oxygen vacancy near the a-SiO₂/a-InGaZnO₄ interface, 3.1 Å into the amorphous InGaZnO4 from interface 2, at a site bonded to 1 Ga + 1 In + 1 Zn by DFT-r2SCAN (remark: one site in one model; shallow levels aren't counted; a lower structure may be missing) -> lowest-formation-energy charge state with the Fermi level at the valence band edge of amorphous InGaZnO₄ 2 e, thermodynamically stable charge state for EF at the a-InGaZnO₄ CBM 0.00 e